Computed values

When MnPd5As (space group P4/mmm, tetragonal) (spiral order, spins rotating in 120° steps) is calculated with DFT-LDA (remark: doubtful), the energy difference ΔE with respect to the FM-initialised solution is 91.22 meV per Mn atom.